Simulation summary

Compound	Case	Theory	Shortest N–Ru bond length between adsorbate and surface [Å]	d_max(N-H) within the adsorbate [Å]
NH3(ad) on a Ru(0001) slab preloaded with 1.9 C5H4Et groups per nm²	1.59 nm² cell	rev-vdW-DF2	2.22	1.03